Formula & System & Method & Remark & Result \\
\hline
α-cristobalite SiO$_{2}$(101) with 4.9 NH$_{2}$ per 100 Å² & etch step (*O)2SiF2 + HF(g) + HF(g) → (*O)SiF3 + *OH + HF(g) (HF breaking the Si-O back bond, with a second HF as the proton's relay; once the site has reacted with 1 HF), 1.63 nm² cell & rev-vdW-DF2//r2SCAN+rVV10 & not checked against measurements; the surface is metastable, as it has a lower form & ΔE$_{ads}$ of the co-adsorbed reactant pair (negative if favorable) -1.28 eV; reaction energy from separated reactants to separated products -0.20 eV; ΔE on going from isolated reactants to isolated products at the preferred site among those tested -0.44 eV; reaction energy from separated reactants to adsorbed products -0.67 eV \\
non-crystalline Si$_{3}$N$_{4}$ with areal densities of 4.3 fluorine atoms/nm² and 4.3 NH groups/nm² & etch step (*N)SiF3 + HF(g) + H2O(g) → *NH + H2O(g) + SiF4(g) (HF breaking the last Si-N back bond, with H2O as the proton's relay; once the site has reacted with 2 HF), at the Si that starts bonded to F at 1.57, F at 1.57, F at 1.58 and N at 1.68 Å, whose 1.68 Å bond breaks, 1.16 nm² cell & rev-vdW-DF2//r2SCAN+rVV10 & not checked against measurements; one patch of a glass that a learned potential made; one site of one small amorphous model; the reference surface relaxed to a lower form; the surface is metastable, as it has a lower form & ΔE$_{ads}$ of the co-adsorbed reactant pair (negative if favorable) -1.08 eV \\